Simulation summary

La2PdZn4Si3 (P-4m2, No. 115) | r²SCAN | zinc 3d occupation number per atom: 9.9 | barycentre of the filled part of the Zn 3d band referenced to the Fermi energy: -7.79 eV | silicon 3p occupation number per atom: 3.5 | barycentre of the filled part of the Si 3p band referenced to the Fermi energy: -3.13 eV
Ca2CeCl8 (C2/m) | r2SCAN+rVV10 | average partial charge on calcium by Bader partitioning: 1.62 e | average partial charge on cerium by Bader partitioning: 2.23 e | average partial charge on chlorine by Bader partitioning: -0.68 e
TaO2 (I41/amd, No. 141) | r²SCAN | E_f: -2.78 eV atom⁻¹
CaLa2AlN (P4/mmm, No. 123) | r2SCAN+rVV10 | density of states at the Fermi energy: 0.34 per eV per atom
Fr2NaMoBr6 (Fm-3m) | r2SCAN+U+rVV10 | ΔE_hull: 0.0 meV atom⁻¹ | mass density: 5.22 g cm⁻³ | formation enthalpy with spin-orbit coupling: -1.572 eV atom⁻¹
CaGa2MoO6 (C2/c) | r2SCAN+U | average volume per atom: 12.4 Å³ per atom
MgPd2Si2 (Fmmm, No. 69) | r²SCAN | E_f: -0.49 eV atom⁻¹
Sr2MgPuO6 (P21/c, No. 14) | r2SCAN with spin–orbit coupling | spin-orbit-induced spin splitting in the valence band: 0.00 meV | coefficient α of the SOC-induced valence-band spin splitting: 0.00 eV Å | spin-splitting energy ΔE (CB): 0.00 meV | conduction band spin splitting parameter α_c: 0.00 eV Å
TiPd2Cu (I4/mmm, No. 139) | r²SCAN | bare conduction-electron plasma energy E_p: 4.27 eV | lowest principal unscreened plasma frequency: 3.82 eV | first (lowest) plasmon energy: 10.51 eV | solar-weighted absorptance of an optically thick sample: 43 % | luminous transmittance of a 10 nm thick film: 17 % | width of the hyperbolic frequency range: 0.11 eV
AuIrS2 (P2/c, No. 13), Ir-193 Moessbauer spectrometry | r²SCAN | Ir isomer shift relative to Ir metal: -0.48 mm/s
NdRu2B2 (Fddd, No. 70) | r²SCAN | density of states at the Fermi energy: 0.39 per eV per atom
NaDySiO4 (Pnma, No. 62) | r²SCAN | E_f: -3.23 eV atom⁻¹
KNi2S2 (I4/mmm, No. 139) | r²SCAN | net spin moment: 0.56 Bohr magnetons per atom
Mg2SnBi (P4/mmm, No. 123), Sn-119 Moessbauer spectrometry | r2SCAN+rVV10 | tin isomer shift referenced to SnO2 or CaSnO3: 2.59 mm/s | ΔE_Q(Sn): 0.69 mm/s | electric field gradient (EFG) V_zz at tin nuclei: -8.30 ×10²¹ V/m² | EFG asymmetry parameter η at the Sn site: 0.00
BaAg2SiO4 (I-42m, No. 121) | r²SCAN | CBM effective mass: 0.37 m_0
Sr6AmO8 (Fm-3m) | r²SCAN | theoretical band gap: 0.86 eV